DFT results

compound & space group & case & functional & remark & result & experimental value \\
\hline
ordered Sn$_{1.5}$Ge$_{1.5}$N$_4$ & Pm, #6 & neutral V$_{Sn}$ (site 1 of 3), 28-atom supercell, elemental reference states & GGA-PBEsol & - & formation enthalpy 8.33 eV & - \\
wurtzite GaN & P63mc & - & HSE06@PBE & - & calculated E$_g$ 3.21 eV & band gap = 3.4 eV (2H) \\
ordered Sn$_{0.5}$Ge$_{0.5}$O$_2$ & Cmmm, #65 & neutral V$_{Sn}$, cell size N$_{atoms}$ = 24 & GGA-PBEsol & doubtful & total spin magnetic moment of the cell 3.969 μ_B; maximum local spin moment 0.465 μ_B & - \\
Co$_2$PtNiSi$_4$ & Pm, #6 & Al$_{Si}$ (site 1 of 4), dopant: Al, 6.25% & r²SCAN & - & a-axis length 5.181 Å; cell length b 3.296 Å; unit cell dimension c 5.885 Å; average bond length at the dopant site (8 nearest neighbors) 2.499 Å; change in average atomic volume 0.504 % & - \\
InAlPSb & P3m1, #156 & (11$\bar{2}$0) surface plane, 4.3 Å thick & GGA-PBE & - & surface energy σ 0.26 J m-2 & - \\
β-Si3N4 & P63/m & (0001) surface, 7.3 Å film & GGA-PBE & - & E$_{vac}$ − E$_{CBM}$ 3.91 eV & Si3N4 (amorphous): electron affinity = 2 eV \\
zinc-blende SiGe & F-43m & - & GGA-PBE & - & calculated E$_g$ 0.61 eV & Si0.5Ge0.5 (alloy, amorphous): optical gap = 1.43 eV (film, hydrogenated a-Si,Ge:H, about 50 at.% Ge, magnetron sputtered, Tauc plot) \\
GeSi2N4 & P21/m & (010) surface, 4.4 Å film & PET-MAD-S 1.6 (machine-learned potential) & - & surface energy σ 2.84 J m-2 & - \\
Sn$_3$GeSi$_2$N$_8$ & Pm, #6 & neutral Li$_{i}$, 28-atom supercell, elemental reference states & GGA-PBE & - & formation enthalpy -0.96 eV & - \\
HfTiN & Pmn21 & (100) surface, 9.4 Å film & GGA-PBEsol & - & density of states within about 0.2 eV of the Fermi energy 0.792 states/eV per atom & - \\
YSc$_4$Al$_2$InN$_8$ & Pm, #6 & - & GGA-PBE & - & E$_{form}$ -1.37 eV/atom & - \\
Sc2AlN3 & Immm & (001) surface, 9.2 Å film & GGA-PBE & - & IP 3.33 eV & - \\
Ti$_6$C$_5$N & C2/m, #12 & S$_{C}$ (site 1 of 3), 1 of 15 replaced & GGA-PBE & doubtful: it includes the strain energy of another functional's geometry & ΔE$_{sub}$ -0.05 eV & - \\
BaCaZrTiO$_6$ & F$\bar{4}$3m, #216 & - & mBJ & doubtful & hole effective mass m$_h$* harmonically averaged over directions 1.394 m_e & - \\
WMo$_6$ & C2/m, #12 & (100) surface plane, 9.0 Å thick & EAM (force field) & - & surface energy σ 2.51 J m-2 & - \\
BN & P$\bar{6}$m2, #187 & ultrathin sheet, number of layers: 1 & HSE & - & IP 6.62 eV & - \\